Calculated properties

| Compound | Symmetry | Functional | Remark | Ratio of bulk to shear moduli (K/G) | vl [km/s] | vt [km/s] | Average sound velocity [km/s] | T_Debye [K] | Amorphous limit of the lattice thermal conductivity [W m⁻¹ K⁻¹] |
|---|---|---|---|---|---|---|---|---|---|
| KH4F5 | I4_1/a | DFT (r2SCAN) | - | 2.12 | 3.55 | 1.91 | 2.14 | 275 | 0.77 |
| Ce2Ni2In | P4/mbm | DFT (r2SCAN) | metallic, and in good metals electrons carry most of the heat | 2.73 | 4.01 | 1.99 | 2.23 | 244 | 0.60 |
| Au3Sb2 | R-3m | DFT (r2SCAN) | metallic, and in good metals electrons carry most of the heat | 4.22 | 3.22 | 1.37 | 1.55 | 163 | 0.42 |
| ordered MgSe0.75S0.25 | Pm-3m | DFT (r2SCAN) | - | 1.42 | 5.91 | 3.56 | 3.94 | 434 | 0.99 |
| NiO2H2 | P-3m1 | r2SCAN+U+rVV10 | - | 1.57 | 5.75 | 3.37 | 3.74 | 567 | 1.8 |
| ZnNi2Ti3 | P4/mmm | DFT (r2SCAN) | metallic, and in good metals electrons carry most of the heat | 2.83 | 5.74 | 2.82 | 3.16 | 389 | 1.1 |
| Al7Ag5 | Amm2 | DFT (r2SCAN) | metallic, and in good metals electrons carry most of the heat | 3.38 | 4.75 | 2.19 | 2.46 | 289 | 0.79 |
| In2AgLiSe4 | I-4 | r2SCAN+rVV10 | - | 3.17 | 3.45 | 1.63 | 1.83 | 182 | 0.42 |
| Sc2Ni2Ga3 | C2/m | DFT (r2SCAN) | metallic, and in good metals electrons carry most of the heat | 2.07 | 5.53 | 3.00 | 3.35 | 399 | 1.0 |
| Ta3Ge | I-4 | DFT (r2SCAN) | metallic, and in good metals electrons carry most of the heat | 2.73 | 4.61 | 2.29 | 2.57 | 296 | 0.76 |
| TaDyO4 | C2/c | DFT (r2SCAN) | - | 2.14 | 5.45 | 2.92 | 3.26 | 422 | 1.2 |
| Sn2Zn2Sc | Cmcm | DFT (r2SCAN) | metallic, and in good metals electrons carry most of the heat | 1.99 | 4.25 | 2.33 | 2.60 | 287 | 0.68 |
| ordered CsBr0.2Cl0.8 | I4/m | r2SCAN+rVV10 | - | 2.56 | 2.62 | 1.33 | 1.49 | 127 | 0.24 |
| GdPd3As2 | C2/m | DFT (r2SCAN) | metallic, and in good metals electrons carry most of the heat | 3.39 | 4.33 | 1.99 | 2.25 | 256 | 0.68 |
| GaNi2Ho6 | Immm | DFT (r2SCAN) | metallic, and in good metals electrons carry most of the heat | 2.43 | 3.29 | 1.70 | 1.90 | 197 | 0.45 |
| Cr3TlSe5 | C2/m | DFT (r2SCAN) | - | 1.66 | 3.66 | 2.12 | 2.35 | 249 | 0.55 |